Relaxed structures from a DFT study of the Si vacancy at the C core of the 90° Shockley partial in SiC (F-43m)

They can include metastable forms and reference structures, such as a clean host or a free molecule. Learned potentials proposed many of the starting structures, and made any amorphous part.

The defect in the dipole's cell (C288Si287, charge -1, net moment 1 μB), relaxed in r2SCAN:
575
Lattice="15.0888 -15.1411 0.0158 16.9147 15.1411 -0.0209 0 0 12.3218" pbc="T T T"
C 19.138 -7.871 0.007
Si 15.611 -7.254 0.006
Si 20.907 -7.255 0.008
C 15.657 -5.363 0.009
C 20.935 -5.386 0.02
Si 22.706 -4.793 0.036
Si 6.598 -4.692 0.005
Si 17.45 -4.73 0.01
C 6.521 -2.801 0.001
C 12.205 -2.824 0.004
C 17.571 -2.843 0.008
Si 2.86 -2.194 0.002
Si 14.05 -2.199 0.009
Si 19.381 -2.212 0.001
C 2.6 -0.307 0.023
C 14.303 -0.316 0.013
C 19.602 -0.328 -0.002
Si 16.106 0.321 0.006
Si 6.043 0.361 0.014
C 16.281 2.21 0.01
C 21.659 2.168 0.011
C 11.072 2.341 -0.002
Si 23.518 2.73 0.042
Si 18.084 2.842 0.01
Si 12.826 2.893 0.007
C 18.153 4.735 0.007
C 23.541 4.675 0.015
C 12.867 4.758 0.01
Si 25.341 5.322 -0.01
Si 9.342 5.381 -0.009
Si 14.63 5.374 0.007
Si 19.95 5.359 0.009
C 9.337 7.232 0.001
C 14.634 7.252 0.005
C 19.964 7.258 0
Si 11.097 7.849 0.012
Si 16.397 7.888 -0.003
Si 21.754 7.891 0
C 11.068 9.714 0.026
C 16.355 9.774 -0.013
C 21.727 9.794 -0.011
Si 18.118 10.411 -0.016
C 22.766 -2.925 0.059
Si 24.508 -2.318 0.109
Si 10.919 0.496 0.143
C 24.984 -0.543 0.582
Si 8.814 0.501 1.167
C 26.525 -0.502 1.284
C 9.414 -2.731 1.448
C 13.03 -12.939 1.522
Si 14.795 -12.3 1.535
C 14.729 -10.409 1.54
C 20.026 -10.37 1.531
Si 11.121 -9.809 1.54
Si 16.499 -9.774 1.544
C 11.129 -7.887 1.54
C 16.491 -7.886 1.546
C 21.774 -7.889 1.544
Si 12.93 -7.255 1.545
Si 18.263 -7.251 1.548
Si 7.544 -7.231 1.55
C 12.974 -5.353 1.548
C 7.55 -5.294 1.541
Si 9.37 -4.66 1.505
C 3.814 -2.81 1.547
Si 26.936 -2.33 1.523
Si 11.348 -2.153 1.531
C 22.141 -0.385 1.548
Si 18.751 0.312 1.539
Si 30.124 0.306 1.472
C 3.252 2.228 1.526
C 13.651 2.215 1.549
C 8.447 2.314 1.467
Si 26.244 2.716 1.525
Si 4.975 2.902 1.514
Si 10.2 2.942 1.529
C 15.496 4.734 1.548
C 26.235 4.665 1.525
C 10.218 4.789 1.543
Si 6.693 5.398 1.511
Si 11.987 5.377 1.546
Si 17.275 5.368 1.547
C 17.287 7.26 1.54
C 22.666 7.255 1.541
Si 13.741 7.874 1.541
Si 19.068 7.894 1.538
C 13.699 9.751 1.532
C 19.034 9.79 1.528
Si 15.446 10.398 1.521
Si 20.814 10.434 1.527
C 15.336 12.283 1.494
Si 17.079 12.932 1.503
C 16.854 14.822 1.496
Si 23.545 -7.302 1.557
C 23.542 -5.46 1.569
C 18.299 -5.37 1.553
Si 20.076 -4.753 1.557
Si 25.289 -4.85 1.614
Si 14.783 -4.73 1.55
C 20.162 -2.872 1.559
C 14.896 -2.838 1.555
Si 21.935 -2.271 1.574
Si 16.719 -2.204 1.551
Si 5.602 -2.143 1.563
C 5.326 -0.257 1.609
C 11.764 -0.301 1.596
C 16.933 -0.318 1.552
Si 3.467 0.343 1.555
Si 13.51 0.324 1.57
C 24.37 2.099 1.634
C 18.954 2.203 1.552
Si 15.43 2.846 1.552
Si 20.787 2.813 1.557
C 20.841 4.718 1.551
Si 22.653 5.325 1.558
C 11.984 7.24 1.552
C 25.259 -3.022 1.673
Si 23.907 0.209 1.843
C 9.094 -0.277 2.896
Si 27.374 0.256 2.922
Si 8.603 -2.103 3.021
C 29.258 -0.338 2.985
C 27.23 2.16 3.037
Si 29.016 2.814 3.04
Si 7.574 2.944 3.015
C 7.577 4.796 3.045
C 18.005 12.299 3.048
Si 14.442 12.917 3.035
C 15.702 -12.927 3.074
Si 17.453 -12.288 3.084
C 12.044 -10.424 3.077
C 17.389 -10.404 3.083
Si 13.828 -9.785 3.08
Si 19.145 -9.762 3.081
C 8.442 -7.881 3.087
C 13.824 -7.888 3.083
C 19.132 -7.89 3.087
Si 15.61 -7.257 3.086
Si 20.896 -7.276 3.086
Si 10.237 -7.231 3.077
C 15.654 -5.367 3.09
C 20.908 -5.42 3.096
C 10.261 -5.3 3.068
Si 22.675 -4.849 3.101
Si 12.089 -4.704 3.088
Si 17.442 -4.735 3.093
Si 6.65 -4.634 3.087
C 22.682 -3.024 3.107
C 27.831 -2.906 3.08
C 12.177 -2.806 3.101
C 17.551 -2.848 3.096
C 6.642 -2.666 3.086
Si 2.849 -2.196 3.077
Si 14.043 -2.193 3.101
Si 19.343 -2.222 3.099
C 2.606 -0.306 3.076
C 14.305 -0.31 3.127
C 19.55 -0.334 3.094
Si 0.799 0.321 3.051
Si 10.869 0.344 3.098
Si 16.114 0.321 3.111
Si 21.348 0.268 3.07
C 11.015 2.233 3.065
C 16.287 2.21 3.095
C 21.656 2.16 3.116
C 5.817 2.35 3.066
Si 12.792 2.85 3.083
Si 18.089 2.841 3.095
C 12.846 4.73 3.085
C 18.158 4.737 3.088
C 23.544 4.682 3.118
Si 25.348 5.327 3.073
Si 9.341 5.393 3.078
Si 14.618 5.361 3.085
Si 19.956 5.362 3.089
C 9.337 7.243 3.088
C 14.624 7.243 3.08
C 19.974 7.27 3.079
Si 11.105 7.841 3.101
Si 16.39 7.884 3.076
Si 21.769 7.909 3.077
C 11.087 9.689 3.122
C 16.349 9.772 3.064
C 21.758 9.835 3.067
Si 12.816 10.358 3.081
Si 18.112 10.41 3.063
Si 6.007 0.499 3.212
Si 23.532 2.749 3.172
Si 24.362 -2.35 3.253
C 23.851 -0.52 3.732
Si 8.102 0.508 4.25
C 22.328 -0.499 4.45
C 26.738 -0.385 4.518
Si 30.138 0.307 4.546
C 13.029 -12.939 4.603
Si 14.797 -12.302 4.615
C 14.73 -10.41 4.621
C 20.025 -10.366 4.631
Si 11.146 -9.781 4.618
Si 16.5 -9.774 4.624
C 11.142 -7.87 4.617
C 16.491 -7.887 4.627
C 21.777 -7.885 4.627
Si 18.262 -7.254 4.627
Si 23.547 -7.288 4.643
Si 7.543 -7.227 4.628
Si 12.939 -7.247 4.623
C 12.981 -5.35 4.624
C 18.297 -5.375 4.634
C 7.55 -5.295 4.626
Si 20.073 -4.764 4.636
Si 9.368 -4.661 4.62
Si 14.789 -4.729 4.631
C 20.156 -2.892 4.643
C 3.796 -2.828 4.613
C 14.907 -2.841 4.638
C 9.406 -2.733 4.619
Si 21.928 -2.325 4.634
Si 26.951 -2.276 4.618
Si 16.728 -2.204 4.644
Si 5.567 -2.143 4.622
C 16.96 -0.319 4.649
Si 3.404 0.335 4.637
Si 18.771 0.313 4.646
C 3.245 2.229 4.615
C 13.638 2.218 4.63
C 18.956 2.205 4.64
C 8.435 2.317 4.551
Si 15.426 2.845 4.63
Si 20.785 2.817 4.643
Si 26.333 2.803 4.616
Si 4.971 2.908 4.617
Si 10.192 2.896 4.603
C 15.492 4.733 4.626
C 20.84 4.723 4.633
C 26.278 4.714 4.608
C 10.214 4.76 4.613
Si 22.648 5.346 4.639
Si 6.696 5.397 4.597
Si 11.983 5.362 4.628
Si 17.274 5.366 4.625
C 11.987 7.224 4.635
C 17.285 7.258 4.618
C 22.662 7.267 4.62
Si 13.744 7.864 4.622
Si 19.065 7.89 4.616
C 13.71 9.737 4.616
C 19.029 9.785 4.604
Si 15.452 10.397 4.604
Si 20.808 10.426 4.604
C 15.349 12.285 4.588
Si 17.091 12.933 4.589
C 16.876 14.824 4.568
C 23.546 -5.435 4.653
Si 25.301 -4.834 4.677
C 25.277 -2.986 4.746
Si 11.306 -2.155 4.656
C 5.153 -0.281 4.677
C 11.583 -0.271 4.701
Si 13.447 0.337 4.661
C 24.557 2.14 4.722
Si 24.996 0.248 4.941
C 7.82 -0.284 5.961
C 10.278 -5.322 6.148
Si 8.319 -2.136 6.091
C 19.689 -0.335 6.15
C 29.358 -0.342 6.104
Si 21.589 0.259 6.127
Si 27.569 0.257 6.053
C 27.265 2.158 6.144
C 5.868 2.255 6.143
Si 29.036 2.829 6.138
Si 7.583 2.931 6.103
C 7.575 4.786 6.131
C 16.356 9.775 6.147
C 21.726 9.797 6.148
Si 18.119 10.412 6.145
C 18.018 12.301 6.134
Si 14.448 12.905 6.134
C 15.699 -12.926 6.16
Si 17.449 -12.285 6.166
C 12.053 -10.412 6.16
C 17.391 -10.397 6.166
Si 13.834 -9.777 6.164
Si 19.145 -9.742 6.164
C 8.445 -7.871 6.168
C 13.829 -7.88 6.165
C 19.14 -7.869 6.168
Si 15.615 -7.251 6.169
Si 20.91 -7.253 6.168
Si 10.244 -7.235 6.158
C 15.661 -5.36 6.174
C 20.938 -5.381 6.178
Si 22.71 -4.785 6.194
Si 6.598 -4.69 6.165
Si 12.1 -4.713 6.164
Si 17.454 -4.729 6.178
C 22.771 -2.901 6.202
C 27.818 -2.929 6.165
C 6.52 -2.8 6.161
C 12.208 -2.821 6.167
C 17.58 -2.841 6.187
Si 2.862 -2.193 6.163
Si 14.054 -2.196 6.176
Si 19.395 -2.216 6.193
C 2.602 -0.306 6.185
C 14.311 -0.313 6.18
Si 0.794 0.322 6.153
Si 16.118 0.323 6.178
Si 6.042 0.361 6.175
C 16.284 2.212 6.173
C 21.706 2.162 6.16
C 11.071 2.341 6.158
Si 18.088 2.842 6.174
Si 23.558 2.768 6.212
Si 12.825 2.893 6.168
C 18.154 4.736 6.168
C 23.549 4.699 6.173
C 12.867 4.757 6.169
Si 25.352 5.34 6.151
Si 9.342 5.381 6.152
Si 14.629 5.375 6.167
Si 19.951 5.358 6.169
C 9.339 7.234 6.163
C 14.634 7.252 6.163
C 19.964 7.259 6.159
Si 11.105 7.837 6.176
Si 16.396 7.889 6.158
Si 21.753 7.896 6.158
C 11.086 9.694 6.193
Si 12.823 10.346 6.156
Si 10.917 0.496 6.305
Si 24.531 -2.33 6.364
C 25.092 -0.512 6.737
Si 8.812 0.501 7.327
C 26.61 -0.513 7.439
C 9.413 -2.729 7.609
C 8.446 2.314 7.628
C 13.042 -12.935 7.693
Si 14.803 -12.296 7.701
C 14.735 -10.404 7.704
C 20.028 -10.367 7.693
Si 11.131 -9.796 7.702
Si 16.504 -9.769 7.706
C 11.136 -7.878 7.701
C 16.499 -7.88 7.708
C 21.777 -7.884 7.705
Si 23.546 -7.298 7.718
Si 7.545 -7.223 7.711
Si 12.936 -7.249 7.706
Si 18.272 -7.243 7.711
C 23.548 -5.453 7.728
C 18.317 -5.36 7.716
C 7.55 -5.289 7.702
C 12.979 -5.347 7.71
Si 9.371 -4.657 7.666
Si 14.789 -4.725 7.714
Si 20.1 -4.738 7.723
C 20.235 -2.858 7.744
C 3.815 -2.809 7.708
C 14.905 -2.833 7.721
Si 26.937 -2.347 7.728
Si 11.348 -2.15 7.692
Si 16.735 -2.199 7.722
Si 5.603 -2.142 7.724
C 22.298 -0.366 7.749
C 16.975 -0.314 7.714
Si 3.468 0.344 7.718
Si 13.51 0.327 7.731
Si 18.822 0.313 7.707
Si 30.151 0.31 7.66
C 3.253 2.23 7.689
C 13.65 2.217 7.71
C 18.972 2.204 7.708
Si 26.265 2.748 7.689
Si 15.429 2.849 7.712
Si 20.807 2.805 7.713
Si 4.976 2.904 7.676
Si 10.199 2.941 7.69
C 15.495 4.736 7.708
C 20.848 4.717 7.705
C 26.249 4.686 7.684
C 10.218 4.788 7.703
Si 22.653 5.345 7.712
Si 6.694 5.401 7.672
Si 11.989 5.372 7.708
Si 17.275 5.369 7.707
C 11.989 7.23 7.715
C 17.288 7.261 7.7
C 22.665 7.268 7.698
Si 13.746 7.867 7.705
Si 19.068 7.895 7.697
C 13.711 9.741 7.699
C 19.035 9.791 7.689
Si 15.455 10.395 7.688
Si 20.815 10.435 7.688
C 15.359 12.28 7.671
Si 17.095 12.932 7.673
C 16.871 14.822 7.669
Si 25.304 -4.877 7.773
Si 22.038 -2.243 7.769
C 5.326 -0.256 7.771
C 11.763 -0.299 7.757
C 24.408 2.158 7.777
C 25.218 -3.041 7.968
Si 24.106 0.245 8.103
C 9.093 -0.277 9.057
Si 27.343 0.252 9.096
C 15.706 -12.925 9.241
Si 17.456 -12.284 9.248
C 12.044 -10.423 9.239
C 17.394 -10.398 9.246
Si 13.828 -9.783 9.243
Si 19.15 -9.755 9.244
C 8.443 -7.874 9.248
C 13.828 -7.885 9.245
C 19.143 -7.878 9.249
Si 15.615 -7.252 9.248
Si 20.91 -7.26 9.249
Si 10.238 -7.227 9.238
C 10.262 -5.297 9.229
Si 12.09 -4.702 9.249
Si 6.651 -4.633 9.248
C 27.845 -2.919 9.244
C 6.642 -2.665 9.248
Si 2.854 -2.196 9.242
Si 8.603 -2.103 9.182
C 2.61 -0.305 9.242
C 29.246 -0.338 9.156
Si 0.804 0.323 9.223
C 11.015 2.233 9.226
C 27.225 2.159 9.2
C 5.817 2.35 9.228
Si 12.792 2.85 9.244
Si 18.094 2.842 9.249
Si 29.012 2.813 9.206
Si 7.574 2.944 9.177
C 12.846 4.729 9.249
C 18.16 4.738 9.245
C 7.577 4.797 9.206
Si 25.348 5.336 9.232
Si 9.341 5.392 9.239
Si 14.618 5.36 9.247
Si 19.958 5.362 9.245
C 9.338 7.242 9.248
C 14.627 7.24 9.245
C 19.975 7.27 9.237
Si 16.393 7.883 9.239
Si 21.77 7.912 9.238
C 16.353 9.77 9.23
C 21.759 9.836 9.229
Si 12.823 10.348 9.245
Si 18.116 10.409 9.227
C 18.013 12.298 9.216
Si 14.447 12.917 9.202
C 15.665 -5.361 9.251
C 20.938 -5.393 9.258
Si 22.712 -4.817 9.271
Si 17.458 -4.725 9.255
C 22.939 -2.949 9.281
C 12.177 -2.804 9.261
C 17.583 -2.838 9.26
C 24.452 -2.8 9.306
Si 14.043 -2.19 9.26
Si 19.396 -2.207 9.269
C 14.309 -0.307 9.282
C 19.634 -0.323 9.269
Si 10.868 0.344 9.258
Si 16.123 0.325 9.262
Si 21.486 0.277 9.297
C 16.29 2.214 9.25
C 21.674 2.181 9.274
Si 23.526 2.798 9.302
C 23.54 4.714 9.266
Si 11.109 7.83 9.262
C 11.095 9.672 9.28
Si 6.007 0.5 9.373
Si 8.102 0.508 10.411
C 26.574 -0.401 10.628
C 25.176 -2.967 10.676
Si 26.878 -2.262 10.709
Si 24.575 0.185 10.716
Si 30.112 0.306 10.714
C 8.435 2.317 10.712
C 15.35 12.285 10.748
C 16.863 14.825 10.734
C 13.022 -12.939 10.766
Si 14.792 -12.302 10.778
C 14.729 -10.409 10.783
C 20.026 -10.365 10.792
Si 11.131 -9.794 10.779
Si 16.5 -9.772 10.786
C 11.136 -7.878 10.777
C 16.496 -7.883 10.788
C 21.778 -7.885 10.789
Si 12.935 -7.252 10.783
Si 23.546 -7.292 10.804
Si 7.543 -7.228 10.79
Si 18.27 -7.245 10.789
C 12.98 -5.353 10.783
C 18.316 -5.362 10.794
C 23.544 -5.445 10.816
C 7.549 -5.296 10.788
Si 25.287 -4.834 10.812
Si 9.367 -4.662 10.781
Si 14.789 -4.729 10.789
Si 20.101 -4.74 10.797
C 20.242 -2.863 10.789
C 3.798 -2.829 10.777
C 14.906 -2.84 10.792
C 9.406 -2.733 10.78
Si 11.304 -2.155 10.815
Si 16.728 -2.201 10.793
Si 22.06 -2.248 10.805
Si 5.568 -2.143 10.785
C 22.37 -0.405 10.818
C 5.154 -0.281 10.84
C 16.956 -0.316 10.795
Si 3.407 0.335 10.801
Si 13.446 0.337 10.817
Si 18.767 0.318 10.792
C 24.474 2.129 10.83
C 3.247 2.229 10.778
C 13.639 2.218 10.789
C 18.953 2.21 10.793
Si 15.427 2.845 10.788
Si 20.78 2.826 10.799
Si 26.283 2.763 10.765
Si 4.972 2.909 10.779
Si 10.193 2.895 10.764
C 15.493 4.733 10.788
C 20.838 4.729 10.792
C 26.256 4.692 10.765
C 10.214 4.76 10.774
Si 22.646 5.347 10.8
Si 6.695 5.398 10.758
Si 11.983 5.362 10.791
Si 17.275 5.365 10.785
C 11.986 7.224 10.799
C 17.287 7.256 10.78
C 22.662 7.267 10.784
Si 13.744 7.863 10.786
Si 19.067 7.889 10.778
C 13.71 9.735 10.78
C 19.031 9.783 10.767
Si 15.451 10.396 10.768
Si 20.809 10.425 10.768
Si 17.089 12.933 10.752
C 11.582 -0.271 10.86
C 7.821 -0.284 12.123
C 29.279 -0.339 12.248
Si 27.426 0.249 12.17
C 15.697 -12.927 12.319
Si 17.447 -12.286 12.327
C 12.04 -10.422 12.319
C 17.389 -10.398 12.327
Si 13.825 -9.784 12.323
Si 19.143 -9.743 12.325
C 8.44 -7.882 12.329
C 13.823 -7.885 12.325
Si 10.239 -7.243 12.318
C 10.275 -5.328 12.308
Si 12.097 -4.716 12.324
C 27.778 -2.917 12.274
Si 29.502 -2.229 12.283
Si 8.319 -2.137 12.253
Si 0.789 0.321 12.311
Si 21.459 0.268 12.299
C 27.225 2.149 12.292
C 5.869 2.255 12.304
Si 29.008 2.816 12.292
Si 7.584 2.93 12.264
C 7.575 4.785 12.292
Si 12.806 10.359 12.306
C 18.016 12.3 12.295
